First-principles data

Na2NiO2 (space group P-3m1) / GGA-PBEsol / enthalpy of formation -0.9 eV per atom
rhombohedral LaCrO3 / PBEsol+DMFT (remark: not the ground state) / calculated band gap 2.6 eV [lab value: LaCrO3 (Pnma): band gap = 3.21 eV (powder)]
WSiC2 (space group R3m) / PET-MAD-S 1.6 (machine-learned potential) / elastic constant C44 87.56 GPa / isotropic Poisson ratio (VRH) 0.295 / longitudinal sound speed in the polycrystalline material 6.714 km/s / speed of sound (shear waves, polycrystal) 3.619 km/s / elastic-constant Debye temperature T_D 534.5 K
Ga3NSb2 (space group Pmm2) / MACE-MPA-0 (machine-learned potential) (remark: doubtful: it relaxed to a cell whose proportions differ from the given one's by over 8%) / mean atomic volume 23 Å3/atom